{"compound": "orthorhombic MgSiN2", "system": "+2.25% biaxial strain in the (100) plane", "method": "GGA-PBEsol", "volume [Å³/atom]": 11.0}
{"compound": "Ti2SiPTe2", "space_group": "P-4m2, tetragonal", "method": "rVV10", "volume [Å³/atom]": 20.9}